DFT (r2SCAN) predicts that Ga2SiO4F2 (Pnma) has a rms displacement at 298 K (O, a) of 0.068 Å, a rms displacement at 298 K (O, b) of 0.065 Å, a rms displacement at 298 K (O, c) of 0.070 Å, a rms displacement at 298 K (F, a) of 0.094 Å, a rms displacement at 298 K (F, b) of 0.085 Å and a rms displacement at 298 K (F, c) of 0.088 Å. DFT (r2SCAN) gives BaSi7N10 (Pc) a rms displacement at 298 K (Ba, a) of 0.104 Å, a rms displacement at 298 K (Ba, b) of 0.101 Å, a rms displacement at 298 K (Ba, c) of 0.115 Å, a rms displacement at 298 K (Si, a) of 0.054 Å, a rms displacement at 298 K (Si, b) of 0.053 Å and a rms displacement at 298 K (Si, c) of 0.051 Å. DFT (r2SCAN) gives V2FeSe4 (Cm) a rms displacement at 298 K (Fe, a) of 0.101 Å, a rms displacement at 298 K (Fe, b) of 0.107 Å, a rms displacement at 298 K (Fe, c) of 0.106 Å, a rms displacement at 298 K (V, a) of 0.082 Å, a rms displacement at 298 K (V, b) of 0.089 Å and a rms displacement at 298 K (V, c) of 0.087 Å. DFT (r2SCAN) gives Ag2Ba2TeSeF2 (P4mm) a rms displacement at 298 K (Se, c) of 0.125 Å, a rms displacement at 298 K (Se, perpendicular to c) of 0.111 Å, a rms displacement at 298 K (F, c) of 0.123 Å and a rms displacement at 298 K (F, perpendicular to c) of 0.115 Å. DFT (r2SCAN) predicts that AlInZnS4 (I-4) has a rms displacement at 298 K (S, c) of 0.104 Å and a rms displacement at 298 K (S, perpendicular to c) of 0.104 Å. r2SCAN+U gives Sr2Ni(SeO3)3 (P-1) a rms displacement at 298 K (Sr, a) of 0.107 Å, a rms displacement at 298 K (Sr, b) of 0.103 Å, a rms displacement at 298 K (Sr, c) of 0.094 Å, a rms displacement at 298 K (Ni, a) of 0.088 Å, a rms displacement at 298 K (Ni, b) of 0.094 Å and a rms displacement at 298 K (Ni, c) of 0.090 Å. DFT (r2SCAN) predicts that K2Pt(CN)6 (potassium hexacyanoplatinate(IV)) (P-31m) has a rms displacement at 298 K (N, c) of 0.236 Å and a rms displacement at 298 K (N, perpendicular to c) of 0.223 Å. DFT (r2SCAN) gives Cu3VSeS3 (R3m) a rms displacement at 298 K (S, c) of 0.098 Å and a rms displacement at 298 K (S, perpendicular to c) of 0.095 Å. DFT (r2SCAN) predicts that InSiP3 (Pnma) has a rms displacement at 298 K (In, a) of 0.086 Å, a rms displacement at 298 K (In, b) of 0.110 Å, a rms displacement at 298 K (In, c) of 0.121 Å, a rms displacement at 298 K (Si, a) of 0.080 Å, a rms displacement at 298 K (Si, b) of 0.074 Å and a rms displacement at 298 K (Si, c) of 0.087 Å. DFT (r2SCAN) predicts that Nd(OH)2Cl (neodymium hydroxychloride) (P21/m) has a rms displacement at 298 K (H, a) of 0.174 Å, a rms displacement at 298 K (H, b) of 0.192 Å, a rms displacement at 298 K (H, c) of 0.140 Å, a rms displacement at 298 K (Cl, a) of 0.121 Å, a rms displacement at 298 K (Cl, b) of 0.105 Å and a rms displacement at 298 K (Cl, c) of 0.102 Å. DFT (r2SCAN) gives Ga2Sr5N4 (Cmce) a rms displacement at 298 K (N, a) of 0.100 Å, a rms displacement at 298 K (N, b) of 0.086 Å and a rms displacement at 298 K (N, c) of 0.092 Å. r2SCAN+U predicts that ScNiF5 (C2/c) has a rms displacement at 298 K (F, a) of 0.117 Å, a rms displacement at 298 K (F, b) of 0.114 Å and a rms displacement at 298 K (F, c) of 0.122 Å. r2SCAN+U gives SrFe2O4 (P21/m) a rms displacement at 298 K (Sr, a) of 0.081 Å, a rms displacement at 298 K (Sr, b) of 0.076 Å, a rms displacement at 298 K (Sr, c) of 0.069 Å, a rms displacement at 298 K (Fe, a) of 0.064 Å, a rms displacement at 298 K (Fe, b) of 0.069 Å and a rms displacement at 298 K (Fe, c) of 0.068 Å. DFT (r2SCAN) predicts that WYN3 (Ama2) has a rms displacement at 298 K (N, a) of 0.072 Å, a rms displacement at 298 K (N, b) of 0.093 Å and a rms displacement at 298 K (N, c) of 0.088 Å. DFT (r2SCAN) predicts that alpha-sodium monouranate has a rms displacement at 298 K (Na, a) of 0.103 Å, a rms displacement at 298 K (Na, b) of 0.124 Å, a rms displacement at 298 K (Na, c) of 0.116 Å, a rms displacement at 298 K (U, a) of 0.082 Å, a rms displacement at 298 K (U, b) of 0.080 Å and a rms displacement at 298 K (U, c) of 0.053 Å. r2SCAN+U predicts that dolomite-type MnSnB2O6 has a rms displacement at 298 K (Mn, c) of 0.076 Å, a rms displacement at 298 K (Mn, perpendicular to c) of 0.076 Å, a rms displacement at 298 K (Sn, c) of 0.064 Å, a rms displacement at 298 K (Sn, perpendicular to c) of 0.056 Å, a rms displacement at 298 K (B, c) of 0.076 Å and a rms displacement at 298 K (B, perpendicular to c) of 0.065 Å. DFT (r2SCAN) gives Y4CaSi3O13 (P63) a rms displacement at 298 K (O, c) of 0.092 Å and a rms displacement at 298 K (O, perpendicular to c) of 0.094 Å. DFT (r2SCAN) gives TiHfN2 (P4/mmm) a rms displacement at 298 K (Hf, c) of 0.053 Å, a rms displacement at 298 K (Hf, perpendicular to c) of 0.047 Å, a rms displacement at 298 K (Ti, c) of 0.062 Å, a rms displacement at 298 K (Ti, perpendicular to c) of 0.077 Å, a rms displacement at 298 K (N, c) of 0.060 Å and a rms displacement at 298 K (N, perpendicular to c) of 0.061 Å. DFT (r2SCAN) gives RuNbO4 (I41md) a rms displacement at 298 K (Ru, c) of 0.053 Å, a rms displacement at 298 K (Ru, perpendicular to c) of 0.053 Å, a rms displacement at 298 K (Nb, c) of 0.060 Å, a rms displacement at 298 K (Nb, perpendicular to c) of 0.067 Å, a rms displacement at 298 K (O, c) of 0.066 Å and a rms displacement at 298 K (O, perpendicular to c) of 0.076 Å. r2SCAN+rVV10 predicts that GaSrAs (Pnma) has a rms displacement at 298 K (As, a) of 0.091 Å, a rms displacement at 298 K (As, b) of 0.103 Å and a rms displacement at 298 K (As, c) of 0.094 Å. DFT (r2SCAN) gives paulmooreite (Pb2As2O5) a rms displacement at 298 K (O, a) of 0.132 Å, a rms displacement at 298 K (O, b) of 0.131 Å and a rms displacement at 298 K (O, c) of 0.131 Å. r2SCAN+U predicts that CoNiLa2O6 (R-3) has a rms displacement at 298 K (La, c) of 0.071 Å, a rms displacement at 298 K (La, perpendicular to c) of 0.072 Å, a rms displacement at 298 K (Ni, c) of 0.059 Å, a rms displacement at 298 K (Ni, perpendicular to c) of 0.061 Å, a rms displacement at 298 K (Co, c) of 0.054 Å and a rms displacement at 298 K (Co, perpendicular to c) of 0.054 Å. DFT (r2SCAN) predicts that chalcopyrite Ga2AsP has a rms displacement at 298 K (Ga, c) of 0.087 Å, a rms displacement at 298 K (Ga, perpendicular to c) of 0.087 Å, a rms displacement at 298 K (As, c) of 0.081 Å, a rms displacement at 298 K (As, perpendicular to c) of 0.081 Å, a rms displacement at 298 K (P, c) of 0.080 Å and a rms displacement at 298 K (P, perpendicular to c) of 0.081 Å. r2SCAN+U gives V3CrZn2O8 (R-3) a rms displacement at 298 K (Zn, c) of 0.072 Å, a rms displacement at 298 K (Zn, perpendicular to c) of 0.072 Å, a rms displacement at 298 K (Cr, c) of 0.057 Å, a rms displacement at 298 K (Cr, perpendicular to c) of 0.060 Å, a rms displacement at 298 K (V, c) of 0.063 Å and a rms displacement at 298 K (V, perpendicular to c) of 0.062 Å. DFT (r2SCAN) predicts that YGe3 (Cmcm) has a rms displacement at 298 K (Y, a) of 0.072 Å, a rms displacement at 298 K (Y, b) of 0.076 Å, a rms displacement at 298 K (Y, c) of 0.072 Å, a rms displacement at 298 K (Ge, a) of 0.098 Å, a rms displacement at 298 K (Ge, b) of 0.086 Å and a rms displacement at 298 K (Ge, c) of 0.092 Å. r2SCAN+U+rVV10 gives Mn(H2PO4)2·2H2O (P21/c) a rms displacement at 298 K (Mn, a) of 0.106 Å, a rms displacement at 298 K (Mn, b) of 0.092 Å, a rms displacement at 298 K (Mn, c) of 0.097 Å, a rms displacement at 298 K (H, a) of 0.166 Å, a rms displacement at 298 K (H, b) of 0.165 Å and a rms displacement at 298 K (H, c) of 0.158 Å. DFT (r2SCAN) predicts that Ir3Si4 (Pnma) has a rms displacement at 298 K (Ir, a) of 0.054 Å, a rms displacement at 298 K (Ir, b) of 0.062 Å, a rms displacement at 298 K (Ir, c) of 0.055 Å, a rms displacement at 298 K (Si, a) of 0.062 Å, a rms displacement at 298 K (Si, b) of 0.063 Å and a rms displacement at 298 K (Si, c) of 0.065 Å. DFT (r2SCAN) gives Mo4Zr9O3 (P63/mmc) a rms displacement at 298 K (Zr, c) of 0.066 Å, a rms displacement at 298 K (Zr, perpendicular to c) of 0.067 Å, a rms displacement at 298 K (Mo, c) of 0.064 Å, a rms displacement at 298 K (Mo, perpendicular to c) of 0.062 Å, a rms displacement at 298 K (O, c) of 0.069 Å and a rms displacement at 298 K (O, perpendicular to c) of 0.073 Å. DFT (r2SCAN) predicts that Cu6GeNbS8 (P63mc) has a rms displacement at 298 K (S, c) of 0.094 Å and a rms displacement at 298 K (S, perpendicular to c) of 0.098 Å. r2SCAN+U gives FeTiO3 (iron(II) titanate) (Cc) a rms displacement at 298 K (O, a) of 0.073 Å, a rms displacement at 298 K (O, b) of 0.075 Å and a rms displacement at 298 K (O, c) of 0.075 Å. DFT (r2SCAN) gives SrAgTeF (P4/nmm) a rms displacement at 298 K (Ag, c) of 0.147 Å, a rms displacement at 298 K (Ag, perpendicular to c) of 0.153 Å, a rms displacement at 298 K (Sr, c) of 0.118 Å, a rms displacement at 298 K (Sr, perpendicular to c) of 0.099 Å, a rms displacement at 298 K (Te, c) of 0.111 Å and a rms displacement at 298 K (Te, perpendicular to c) of 0.105 Å. DFT (r2SCAN) predicts that Ba2PdAs2O8 (C2/m) has a rms displacement at 298 K (As, a) of 0.083 Å, a rms displacement at 298 K (As, b) of 0.088 Å, a rms displacement at 298 K (As, c) of 0.091 Å, a rms displacement at 298 K (O, a) of 0.103 Å, a rms displacement at 298 K (O, b) of 0.122 Å and a rms displacement at 298 K (O, c) of 0.121 Å.